Computed values

crystal & case & theory & remark & coverage-induced change in adsorption energy from the clean surface (positive if weaker) [eV] \\
\hline
adsorbed OH on Rh(111) bearing 1.3 preadsorbed 1,1,1,5,5,5-hexafluoroacetylacetonate (hfac) groups per nm² & 1.57 nm² cell, hfac: hexafluoroacetylacetonate & r2SCAN+rVV10//rev-vdW-DF2 & the same calculation in rev-vdW-DF2 missed its lab check on clean surfaces; the slab's lower magnetic state isn't used; the clean surface's cell may differ in width & -0.13 \\
CO-precovered Mo(110) (9.1 CO per nm²) with adsorbed Mo(C6H6)(CO)3 & 1.75 nm² surface supercell & r2SCAN+rVV10//rev-vdW-DF2 & the same calculation in rev-vdW-DF2 missed its lab check on clean surfaces; it may split as it lands & 0.52 \\
Ru(acac)2(CO)2 adsorbed on Ru(10-15) precovered with 5.9 CO per nm² & 1.69 nm² cell, acac: acetylacetonate & RPBE//rev-vdW-DF2 & the same calculation in rev-vdW-DF2 missed its lab check on clean surfaces; an adsorbed state may be short-lived; it binds differently on the clean surface & 2.42 \\
Ir(C2H4)2(acac)* on Ir(111) with 15.5 pre-adsorbed Zn* per nm² & 1.61 nm² cell, acac: acetylacetonate & optB88-vdW//rev-vdW-DF2 & the same calculation in rev-vdW-DF2 missed its lab check on clean surfaces; it may split as it lands; it binds differently on the clean surface & 1.42 \\
SiH adsorbed on Si-terminated Mo3Si(110) precovered with 8.9 C per nm² & 1.35 nm² cell & r2SCAN+rVV10//rev-vdW-DF2 & the same calculation in rev-vdW-DF2 missed its lab check on clean surfaces; the surface itself rearranges; the layer rearranges into a higher form than its reference, and a lower one may exist; an adsorbed state may be short-lived; may include a further rebuilding of the surface & 0.82 \\